First-principles data

Compound; Symmetry; Case; expt.; Theory; Remark; Specific surface energy [J/m^2]
Ca2MgTe3; P-3m1, #164; (01-11)-oriented surface; -; r2SCAN+rVV10; -; 0.57
α-nitrogen trifluoride; Pnma, #62; (011)-oriented surface; -; r2SCAN+rVV10; -; 0.09
LiLuMo3O8; P63mc; (10-10) surface; -; DFT (r2SCAN); -; 1.75
NaAcS2; R-3m, #166; (0001)-oriented surface; -; r2SCAN+rVV10; -; 0.49
zinc-blende Ge0.5Si0.5; -; (211)-oriented surface; -; DFT (r2SCAN); may be polar; 1.40
In3Al2BiSb4; R3m, #160; (11-23)-oriented surface; -; r2SCAN+rVV10; -; 0.62
Ba3Bi4O12; Im-3m, #229; (310)-oriented surface; -; r2SCAN+rVV10; -; 0.96
BeSiS3; P4_2/mcm, #132; (100)-oriented surface; -; DFT (r2SCAN); may be polar; 0.86
ZnMoN2; P6_3mc, #186; (20-25)-oriented surface; -; r2SCAN+rVV10; -; 2.62
InBP2; I-42d, #122; (001)-oriented surface; -; r2SCAN+rVV10; -; 1.16
NaYB8; Cmmm, #65; (100)-oriented surface; -; DFT (r2SCAN); -; 1.81
Si2BO4N; P6_3/m, #176; (10-10)-oriented surface; -; r2SCAN+rVV10; -; 1.19
Li2MgAg; Fm-3m, #225; (311)-oriented surface; -; DFT (r2SCAN); -; 0.69
GeTeO5; C2/c; (22-1) surface; -; DFT (r2SCAN); -; 1.12
Pt3Zn2Ga; Pmmm, #47; (111)-oriented surface; -; r2SCAN+rVV10; -; 1.76
Ta7Mo2Ga3; P42/mmc; (111) surface; -; DFT (r2SCAN); -; 2.32
potassium; P6_3/mmc, #194; (110)-oriented surface; K (bcc, Im-3m): mean surface energy 0.149 J/m²; DFT (r2SCAN); -; 0.12
Ce2CdN2Se2; P4_2/nmc, #137; (104)-oriented surface; -; DFT (r2SCAN); -; 0.70
KTaSb2O6; Pa-3, #205; (111)-oriented surface; -; DFT (r2SCAN); perhaps lowered by a distortion; 0.63
CdIn6As4Se4; F-43m; (331) surface; -; r2SCAN+rVV10; may be polar; 0.73
Zr2OsPtSb2; I-42d; (213) surface; -; DFT (r2SCAN); may be polar; 1.84
BaPd2O3; Cmmm; (001) surface; -; DFT (r2SCAN); -; 0.44
LaCuO3; Ibca, #73; (012)-oriented surface; -; r2SCAN+U; -; 0.75
CaCo2GeO6; R-3, #148; (10-14)-oriented surface, without spin polarization; -; r2SCAN+rVV10; -; 1.97
InSnSbO6; P4_2nm, #102; (210)-oriented surface; -; DFT (r2SCAN); may be polar; 1.54
LuTiTaO6; P2_1/c, #14; (13-1)-oriented surface; -; DFT (r2SCAN); -; 1.23
tristrontium aluminate; R3c, #161; (11-20)-oriented surface; -; DFT (r2SCAN); perhaps lowered by a distortion; 1.58
ZnRuS4; P2_1/c, #14; (001)-oriented surface; -; DFT (r2SCAN); -; 0.75
Rb2TeS2; Cmc2_1, #36; (010)-oriented surface; -; r2SCAN+rVV10; -; 0.33
Tm3O4F; R-3m, #166; (0001)-oriented surface; -; DFT (PBEsol); -; 0.34
CaFe2O4-type BaGd2O4; -; (302)-oriented surface; -; DFT (r2SCAN); -; 1.04
RuP3; Im-3, #204; (100)-oriented surface; -; DFT (r2SCAN); -; 0.87